- MnRu3Ir2 (P2/m): vdW-DF-C09 (remark: doubtful: it includes the strain energy of another functional's geometry) energy of mixing from MnIr5 and MnRu5 in the P2/m structure -42.01 meV/atom
- MnRu4Ir (Pm): r2SCAN (remark: doubtful: it includes the strain energy of another functional's geometry) energy of mixing from MnIr5 and MnRu5 in the P2/m structure -19.38 meV/atom